Calculated properties

## CH2-bridged OSG (SiCOH) with CH2 at 25% of the bridging sites (modeled as Si32C16O48H32), reaction Si-O + HBr → Si-Br + H-O of one molecule with one Si-O bond, at a typical Si–O–Si linkage of 136°, breaking bond 1.62 Å, target Si bonded to 4 O, leaving O to 2 Si
r2SCAN+rVV10 results
remark: this method missed its lab check on reaction energies; the glass is a bond-switching model; the attacked bond doesn't fully break
reaction free energy ΔG (T = 25 °C, p = 1 bar for each gas): 1.78 eV
reaction free energy ΔG (T = 400 °C, p = 1 bar for each gas): 2.38 eV
reaction free energy ΔG (T = 900 °C, p = 1 bar for each gas): 3.14 eV

## LiTaO3 (lithium tantalate) (R3c), LiNbO3-type crystal, [0001] compressive loading, cell otherwise free to relax
DFT (r2SCAN) results
transverse strain ε_[2-1-10] under an applied compressive strain of 0.8%: 0.3 %
transverse strain ε_[2-1-10] under an applied compressive strain of 2%: 0.6 %
transverse strain ε_[2-1-10] under an applied compressive strain of 4%: 1.2 %
transverse strain ε_[2-1-10] under an applied compressive strain of 6%: 1.9 %
transverse strain ε_[2-1-10] under an applied compressive strain of 8%: 2.6 %
transverse strain ε_[2-1-10] under an applied compressive strain of 10%: 3.3 %

## wurtzite CoO(0001) with 5.7 bridging OH per nm² (a model of cobalt's native oxide), reaction O-H* + Ru(tmm)(CO)3 → O-Ru(CO)3(tmm·H)* (Ru(tmm)(CO)3 = tricarbonyl(trimethylenemethane)ruthenium), 1.40 nm² cell
optB88-vdW//r2SCAN+rVV10 results
remark: r2SCAN+rVV10 missed its lab check on barriers; the saddle may be that of another motion; this method nearly closes the oxide's gap
transition-state energy relative to the adsorbed state: 0.82 eV
transition-state energy relative to the separated reactants: 0.16 eV

## CaAg2 (Imma), r2SCAN structure, axes a < b < c
LAK results
Fermi velocity averaged over the Fermi surface: 8.62 ×10⁵ m/s

## pair of neutral Mg and Au atoms in vacuum, most stable electronic state found, plus sign indicates excess positive charge on the Au side
scalar-relativistic r2SCAN results
dipole moment at a separation of 1.2 Å: -0.59 D
dipole moment at a separation of 1.3 Å: -0.90 D
dipole moment at a separation of 1.4 Å: -0.80 D
dipole moment at a separation of 1.5 Å: -0.70 D
dipole moment at a separation of 1.6 Å: -0.66 D
dipole moment at a separation of 1.8 Å: -0.78 D

## layered hexagonal ZnO alloyed with Mg (50% of the cation sublattice), flat layers imposed, pinned to the wurtzite polymorph's (0001) surface mesh, biaxial in-plane strain of -1%, cation disorder from a single Zn24Mg24O48 SQS
DFT (PBEsol) results
remark: the same calculation in HSE06 missed its lab check
calculated VBM–CBM gap (counting any defect levels): 2.2 eV

## β-Si3N4(0001) with 6.0 OH and 6.0 NH per nm², reaction O-H* + HfCl4 → O-HfCl3* + HCl at a full inhibitor layer of bis(dimethylamino)dimethylsilane (bound by SiMe2(NMe2)2 + H* → SiC4H12N* + C2H7N; 2.0 per nm²), 1.50 nm² cell, gas at 10 Pa
transition-state theory on optB88-vdW//r2SCAN+rVV10 results
remark: not checked against measurements; the slab has a lower form; with estimated vibrations
E_a(from adsorbed state, 250 °C) in the Arrhenius rate law: 1.44 eV
common logarithm of the forward reaction rate coefficient (per second, from the adsorbed state) at 250 °C: -0.8
log10 of the rate constant of the reverse reaction in s⁻¹ at 250 °C: 10.4
log10 of the reaction probability at 250 °C: -10.7

## bare Mo(110) surface, reaction MoCl5 → MoCl4* + Cl* at a full inhibitor layer of N,N-dimethylaniline (bound by PhNMe2 → C8H10N* + ½ H2; 2.0 per nm²), less one molecule per cell,, supercell area of 1.54 nm²
rev-vdW-DF2//r2SCAN+rVV10 results
remark: not checked against measurements; other bonds change too
reaction energy with the products still adsorbed, referenced to the separated reactants: -7.12 eV

## cubic boron nitride, B-site Si, charge -1, atom: Si with 4 N at 1.69 to 1.77 Å and 2 B at 2.07 Å, part of the defect
PBEsol ΔSCF on r2SCAN geometries results
remark: such values missed their lab check; the frozen core may make Si's shifts 10 to 20% too large
Si 2p BE shift referenced to the silicon-on-boron defect with charge +1: -2.11 eV

## W substituting for one Sc atom in the outermost atomic layer of Sc-terminated ScSi(010), axes c < a < b
RPBE on rescaled rev-vdW-DF2 geometries results
remark: the same calculation in rev-vdW-DF2 missed its lab check on pure metals
substitution energy E_sub (W on the Sc site, elemental solid reference states): 2.40 eV

## bare (0001) surface of α-Al2O3, Si atom (in Cl5Si2; bonded to 3 Cl and Si) of reacted Si2Cl6 (split into Cl5Si2 (on Al and O) and Cl (on Al)), θ = 0.73 nm⁻²
r2SCAN ΔSCF on r2SCAN+rVV10 geometries results
remark: its lab check passed, but had no case like this; other products may be lower
E_B(Si 2p3/2) (adsorbate-free surface E_vac = 0, calibrated to one experimental line): 107.39 eV

## the reaction SiHI3* → SiHI2* + I* on Co/Si-terminated CoSi(100)
optB88-vdW//rev-vdW-DF2 results
remark: the same calculation in rev-vdW-DF2 missed its lab check; an adsorbate has partly split; the barrier may be too low, as DFT didn't follow the whole path; it probably has a faster way to split
E_TS − E_IS, with the adsorbed reactant as initial state: 0.25 eV

## reaction Rh(acac)3* → Rh(CH3C(O)CHC(CH2)O)(acac)2* + H* on Rh(111) precovered with 3.8 NH per nm², 1.57 nm² cell, acac: acetylacetonate
rev-vdW-DF2 results
remark: this method missed its lab check on clean surfaces' barriers
E_TS − E_IS, with the adsorbed reactant as initial state: 0.50 eV
E_TS(covered) − E_TS(clean), both relative to the gas phase: 1.12 eV

## aqueous cleavage of the Si-O bond of SiF2-O in the ring SiF2O(SiH2O)2 (a cluster model of strained SiO2) by F⁻, extra explicit waters: 3, etchant: 1 M, mechanism: associative
r2SCAN-D4/SMD//B3LYP-D4 results
remark: this method missed its lab check
Gibbs energy change ΔG for forming the prereaction complex from the separated reactants at 25 °C: 8.8 kJ mol⁻¹
ΔG for forming the first intermediate, an adduct, from the separate reactants at 25 °C: -6.5 kJ mol⁻¹
Gibbs free energy of TS2 (Si–O bond formation) relative to the separated reactants at 25 °C: 4.5 kJ mol⁻¹
ΔG(IM2) relative to isolated reactants (adduct, T = 25 °C): -12.6 kJ mol⁻¹
Gibbs free energy of the third transition state (Si–O cleavage with 3 H transfers) relative to the separated reactants at 25 °C: 13.4 kJ mol⁻¹
ΔG(separated reactants → product complex) at 25 °C: -32.4 kJ mol⁻¹

## HfZrO4 (Pc), vacancy of Hf, polar orthorhombic phase, Hf and Zr in alternate (001) planes, charge -4, atom: Zr with 7 O at 1.96 to 2.43 Å, 3.6 Å from the defect
PBEsol ΔSCF on r2SCAN geometries results
remark: such values missed their lab check, which had only other elements
Zr 3d core-level binding energy shift from the defect-free crystal: -0.82 eV

## clean (100) facet of the cubic polymorph of TaN (distorted structure), surface Ta atom (bonded to H and 5 N; 0.5 Å below the adsorbate-free surface's top heavy atom) beside reacted HBr (split into Br (on Ta) and H (on Ta)), θ = 0.65 nm⁻²
r2SCAN+rVV10 results
remark: the thin slab distorts; the surface is metastable, as it has a lower form; other products may be lower
bond distance R(Ta–H): 1.78 Å
min. Ta-N bond distance: 2.11 Å
max. Ta-N bond distance: 2.35 Å